Simulation summary

HISS run on stannite Cu2HgGeS4 (I-42m), -1% biaxial strain in the (110) plane finished: calculated band gap = 1.64 eV [experiment: unstrained Cu2HgGeS4 (high-temperature orthorhombic, Pmn21): band gap = 1.6 eV]
DD-RSH-CAM run on bismuth oxide fluoride (BiOF) (R-3m) finished: calculated band gap = 5.08 eV [experiment: BiOF (P4/nmm): band gap = 3.4 eV]
GW (G0W0 from PBE) run on Br1 Cl2 Cs3 (P-6m2) finished: calculated band gap = 6.90 eV
DD-r2SCANH run on Ge6 H16 O4 P2 (P-1) finished: calculated band gap = 5.21 eV
HISS run on NpAsS (P4/nmm), +1.5% biaxial strain in the (001) plane, other dimensions held finished: calculated band gap = 0.00 eV
DFT-HSE06 run on Ag1 Cl6 Cs1 Ru1 (P312) (remark: doubtful: the cells may be in different spin or electronic states, so their differences needn't come from the stated change) finished: calculated band gap = 0.34 eV
DFT-HSE06 run on BaPbCoGe2 (I4mm), on the lattice of BaPbRhGe2 finished: calculated band gap = 0.00 eV
DFT (LDA) run on Te2Se (P63mc), started as P63mc finished: calculated band gap = 0.17 eV
DFT-HSE06 run on Al1 B2 In2 N5 (Cm) finished: calculated band gap = 2.32 eV
AM05 run on ScAsS2 (C2/c) finished: calculated band gap = 0.00 eV
GW (G0W0 from PBEsol) run on Ga2Al3PAs4 (Imm2), on the lattice of In2Al3PAs4 finished: calculated band gap = 1.58 eV
DFT-HSE06 run on Be1 Cu2 Ge1 Se4 (I-42m) finished: calculated band gap = 0.74 eV
DFT-HSE06 run on In1 Li1 Ni1 Zr1 (P4222) finished: calculated band gap = 0.00 eV
TASK run on Hf1 N8 Si5 (I-4) finished: calculated band gap = 4.79 eV
TM run on cubic barium titanium oxide finished: calculated band gap = 1.90 eV [experiment: band gap = 3.41 eV (thermal gap from high-temperature equilibrium conductivity (above 600 C), conductivity minimum vs PO2)]
HSE06+D3(BJ) run on H2 O2 Te1 (P4/mmm) finished: calculated band gap = 0.00 eV
DFT-HSE06 run on Sn7S6Se (R-3), +2.25% biaxial strain in the (11-20) plane, other dimensions held finished: calculated band gap = 0.00 eV
DFT-HSE06 run on Cs2 Si1 Zn1 (Cmcm), -2% (001) biaxial strain finished: calculated band gap = 1.04 eV
r2SCAN-L run on Ge2 La1 Pt2 (I4/mmm), constrained to the UPt2Ge2 lattice finished: calculated band gap = 0.00 eV [experiment: unstrained Ge2 La1 Pt2 (P21/c): band gap = 0 eV (a metal, no gap)]
rev-vdW-DF2 run on Hf3 Pt1 S8 (P-3m1) finished: calculated band gap = 0.67 eV
DFT (LDA) run on Al1 Ga1 In2 Se6 (R3m), under uniaxial strain of +0.75% in the [11-20] direction finished: calculated band gap = 0.38 eV
DFT-HSE06 run on In2Al3AsP4 (R3m), -1.6% biaxial strain in the (0001) plane finished: calculated band gap = 1.24 eV
DFT-HSE06 run on Al4 Mo2 Nb1 Pt2 (C222), P = 4 GPa finished: calculated band gap = 0.00 eV
DD-PBE0 run on LiH3NBr (P21) finished: calculated band gap = 7.54 eV